{"formula": "monoclinic BaCaAlF7", "sg": "P2/c", "xc": "r2SCAN", "E_hull [meV/atom]": 0.0, "crystal binding energy relative to isolated atoms [eV atom⁻¹]": 5.51, "density [g/cm^3]": 4.16}
{"formula": "Mg2MnTeO6", "sg": "R3", "xc": "r2SCAN+U", "E_hull [meV/atom]": 20, "density [g/cm^3]": 4.93, "formation enthalpy with spin-orbit coupling [eV atom⁻¹]": -2.194}
{"formula": "orthorhombic KFe2Se3", "sg": "Cmcm", "xc": "r2SCAN", "E_hull [meV/atom]": 0.0, "crystal binding energy relative to isolated atoms [eV atom⁻¹]": 3.74, "density [g/cm^3]": 4.12}
{"formula": "triclinic VBr3", "sg": "P-1", "xc": "r2SCAN+U+rVV10", "E_hull [meV/atom]": 0.0, "density [g/cm^3]": 4.39, "experiment": "VBr3 (R-3): density 4.2 g/cm³ (293 K, pyknometry)"}